According to rev-vdW-DF2, Ir(CH2CHCH2)(CO)3 adsorbate on IrSi(011) with Si termination, indexed with axes b < a < c (remark: this method missed its lab check) has an adsorption energy (negative values indicate binding) of -2.93 eV and a ΔE_form (ref. Ir(s), CH4(g), H2O(g), H2(g)) of 6.77 eV.

At the rev-vdW-DF2//r2SCAN+rVV10 level, AlMe3 adsorbed on Si(111), with one OH on each top Si atom (molecular adsorption, coverage 0.87 nm⁻²) (remark: not checked against measurements; an idealized termination; counts from the monomer, though the vapour can be largely dimers) shows an E_ads (negative for stable adsorption) of -1.03 eV.

According to r2SCAN+rVV10, PCl3 adsorbed on bare CoSi2(111), ending in a Si-Co-Si trilayer (coverage 0.91 per nm², intact) (remark: not checked against measurements; at best metastable, as a reacted form is lower in r2SCAN+rVV10) has an E_ads (negative for stable adsorption) of -1.71 eV.

According to r2SCAN+rVV10//rev-vdW-DF2, O2 adsorbed on Si-terminated MnP-type RhSi(011) (axes b < a < c) (remark: the same calculation in rev-vdW-DF2 missed its lab check) has an adsorption energy (negative values indicate binding) of -2.06 eV and an E_f (vs. H2O(g), H2(g)) of 2.91 eV.

According to RPBE-D3//r2SCAN+rVV10, acetic acid adsorbed on hydroxylated wurtzite ZnO(10-10), with 3.0 terminal OH, 3.0 bridging OH and 3.0 H2O per nm² (molecular adsorption, coverage 0.75 nm⁻²) (remark: not checked against measurements; at best metastable, as a reacted form is lower in r2SCAN+rVV10) has an E_ads (negative for stable adsorption) of -0.70 eV.

At the optB88-vdW//rev-vdW-DF2 level, CO adsorbed on Al/Ni-terminated NiAl(110) precovered with 8.5 CO per nm² (0.94 nm² cell) (remark: the same calculation in rev-vdW-DF2 missed its lab check on clean surfaces) shows an adsorption energy (negative values indicate binding) of -0.38 eV and an E_ads − E_ads(clean surface), positive if weaker of 0.85 eV.

According to ωB97M-V//r2SCAN+rVV10, tBuNH2 adsorbed on bare anatase TiO2(101) (molecular adsorption, coverage 0.86 nm⁻²) has an E_ads (negative for stable adsorption) of -1.59 eV.

At the HSE06-D3//r2SCAN+rVV10 level, SiMe3(NMe2) adsorbed on bare In0.5Ga0.5As(110) (molecular adsorption, coverage 0.69 nm⁻²) (remark: the same calculation in r2SCAN+rVV10 missed its lab check; the alloy is an ordered stand-in) shows an E_ads (negative for stable adsorption) of -1.26 eV.

At the r2SCAN+rVV10 level, HfCl4 adsorbed on Ru(0001) bearing a monolayer H overlayer in fcc hollows (molecular adsorption, coverage 0.99 nm⁻²) (remark: not checked against measurements) shows an E_ads (negative for stable adsorption) of -0.50 eV.

According to ωB97M-V//r2SCAN+rVV10, PH3 adsorbed on α-cristobalite SiO2(101) with 2.4 OSiMe3 and 2.4 OH per nm² (coverage 0.61 per nm², intact) (remark: not checked against measurements; one of several forms of this termination) has an E_ads (negative for stable adsorption) of -0.37 eV.

At the rev-vdW-DF2//r2SCAN+rVV10 level, AlMe2Cl on H-terminated Ge(100)-(2×1) with one H per dimer atom (molecular adsorption, coverage 0.78 nm⁻²) (remark: not checked against measurements; counts from the monomer, though the vapour can be largely dimers) shows an E_ads (negative for stable adsorption) of -0.60 eV.

According to vdW-DF2, N2(ads) on bare cubic-phase TaN(100), distorted (molecular adsorption, coverage 0.65 nm⁻²) (remark: the same calculation in r2SCAN+rVV10 missed its lab check; may be bound too weakly, as the slab may not have reached its lower form; the thin slab distorts; the surface is metastable, as it has a lower form) has an E_ads (negative for stable adsorption) of -0.09 eV.

At the RPBE//rev-vdW-DF2 level, CH3F/NiSi2(111) (Si-terminated) (remark: the same calculation in rev-vdW-DF2 missed its lab check) shows an adsorption energy (negative values indicate binding) of 0.06 eV and a formation energy relative to CH4(g), HF(g) and H2(g) of 1.27 eV.

According to RPBE//rev-vdW-DF2, WCl6 adsorbate on the silicon-terminated (112) face of tetragonal-phase WSi2 (remark: the same calculation in rev-vdW-DF2 missed its lab check; some starts fell apart, so it may be short-lived) has an adsorption energy (negative values indicate binding) of -1.30 eV and a formation energy E_f with respect to solid tungsten and gaseous HCl and H2 of -2.05 eV.

At the rev-vdW-DF2 level, C2H4 on the Al/Rh-terminated (110) surface of RhAl (remark: this method missed its lab check) shows an adsorption energy (negative values indicate binding) of -1.10 eV and an E_f (vs. CH4(g), H2(g)) of 1.25 eV.

At the r2SCAN+rVV10//rev-vdW-DF2 level, CH2CCO adsorbed on Rh(111) (remark: the same calculation in rev-vdW-DF2 missed its lab check; the slab's lower magnetic state isn't used) shows an adsorption energy (negative values indicate binding) of -3.44 eV and a formation energy relative to CH4(g), H2O(g) and H2(g) of 3.86 eV.